First-principles data

## amorphous indium-gallium oxide (1:2 In:Ga), O atom (bonded to 1 In and 2 Ga; 2.87 Å from the defect) at interstitial H (charge -1; as H on metal; nearest metals Ga at 1.5 Å, In at 2.7 Å, Ga at 2.8 Å, Ga at 3.5 Å and Ga at 3.6 Å)
HSE06 on r²SCAN geometries results
remark: such values missed their lab check; a learned potential made the glass; usually not the lowest form at this charge; includes a lasting rearrangement of the glass
C_Q(¹⁷O): 4.78 MHz